Computed values

[r²SCAN] SiGe (F-43m) at a substitutional B doping level of 2.2×10²⁰ cm⁻³ (Si-site dopant fraction x = 0.926%), ordered alloy, periodic dopants in charge state q = 0, undoped lattice parameters from r2SCAN, w/o SOC (remark: the same calculation in HSE06 missed its lab check): calculated Eg(doped) − Eg(undoped), taken between host-like band edges = -0.008 eV
[HSE06 on r2SCAN geometries] InAs (F-43m) at a substitutional Mg doping level of 5.6×10²⁰ cm⁻³ (In-site dopant fraction x = 3.12%), without spin-orbit coupling, r2SCAN+rVV10 cell size and shape kept as before doping, periodically spaced neutral dopants (remark: this method missed its lab check): calculated Eg(doped) − Eg(undoped), taken between host-like band edges = 0.054 eV
[TASK on r2SCAN geometries] bulk Ge (Fd-3m) containing Sn_Ge defects at a site fraction of 0.463% (2.0×10²⁰ cm⁻³), periodically repeated neutral dopants, lattice constants fixed at the undoped r2SCAN values, no SOC, L-point conduction band edge (remark: the same calculation in HSE06 missed its lab check; other states lie between the host-like edges; the band edge that is followed isn't the host's outermost in this method): calculated Eg(doped) − Eg(undoped), taken between host-like band edges = -0.001 eV
[r²SCAN] InP (F-43m) at a substitutional Sn doping level of 3.1×10²⁰ cm⁻³ (In-site dopant fraction x = 1.56%), without spin-orbit coupling, r2SCAN+rVV10 cell size and shape kept as before doping, periodically spaced neutral dopants (remark: the same calculation in HSE06 missed its lab check): calculated Eg(doped) − Eg(undoped), taken between host-like band edges = -0.049 eV